DFT results

We ran DD-r²SCAN on the complex formed by Sn substituting for Si and N substituting for O in α-quartz SiO₂ [P3₂21, no. 154] (ground-state structure at each charge state q) (remark: not checked against measurements) and found that its P_min (q = -1, E_F at VBM), lowest principal value of the elastic dipole tensor P_ij (P > 0 for expansion) is -0.6 eV, its intermediate principal component of the defect elastic dipole in charge state -1, Fermi energy at the valence-band maximum, positive for a defect that expands the host is 4.1 eV and its highest elastic dipole principal value for the defect with charge -1, Fermi level at the top of the valence band (expansion positive) is 9.0 eV.